Computed values

* YVS$_4$ (P$\bar{1}$): rVV10 heat of formation -1.41 eV per atom